First-principles data

We ran r2SCAN on KLi2VO4 in I-42m and found that its field gradient Vzz (O) is -1.83 ×10²¹ V/m², its field gradient's asymmetry (O) is 0.78, its quadrupole coupling size (O) is 1.14 MHz and its highest NQR line (O) is 0.311 MHz.

When Sr2Au2BiSb in #187 is calculated with r²SCAN+rVV10, the field gradient Vzz (Sr) is 0.42 ×10²¹ V/m², the field gradient's asymmetry (Sr) is 0.00, the quadrupole coupling size (Sr) is 3.08 MHz, the highest NQR line (Sr) is 0.513 MHz, the field gradient Vzz (Bi) is -50.7 ×10²¹ V/m² and the field gradient's asymmetry (Bi) is 0.00.